ScAgGa (P6₃/mmc), Hf_Sc defect, sublattice concentration 1/12 by GGA-PBEsol → density of states within about 0.4 eV of the Fermi energy 0.631 states/eV per atom
CaPd₂GeSi (P4/nmm), neutral Ge_Pd defect (4-fold site), pure-element reservoirs, 40-atom supercell by SevenNet-0 (machine-learned potential) → defect formation enthalpy ΔHf 0.9 eV
H2CuFe2As2O10 (P-1), P substituting for As, 1 in 4 by GGA-PBEsol (remark: not the ground state; doubtful) → net spin magnetization integrated over the cell 18 μB, largest atomic spin magnetic moment 3.834 μB
corundum-type Ti2O3 (R-3c), Cd substituting for Ti, 1 in 16 by HSE → substitution energy E_sub 4.3 eV
HgBi₂ (P-3m1), (11-20) face, d_slab = 9.0 Å by r2SCAN+D4 → specific surface energy 0.4 J m⁻²
Sr₂MnTeO₆ (I4/m), (100) face, d_slab = 11.2 Å by r²SCAN (remark: not the ground state) → total magnetic moment per atom 0.4 μB per atom
CdClI (P2₁/m), two-dimensional structure, 1L by r2SCAN+D3(BJ)+SOC → ionization energy 6.6 eV
In4Se3S (R3m), neutral In-on-Se antisite (site 1 of 3), 32-atom cell, from the pure elements by r2SCAN+rVV10 (remark: doubtful: it includes the strain energy of another functional's geometry) → defect formation enthalpy ΔHf 3.1 eV